Computed values

Mg2NiIr5B2 (P4/mbm, no. 127) by r2SCAN meta-GGA -> states at the Fermi level 0.37 per eV per atom
HgCd4O5 (I4/m, no. 87) by r2SCAN meta-GGA -> interband onset 0.48 eV, sunlight absorbed by an opaque piece 79 %, daylight through a 10 nm film 67 %, width of hyperbolic range 0.00 eV, mean interband ε2 from 800 to 2500 nm 0.23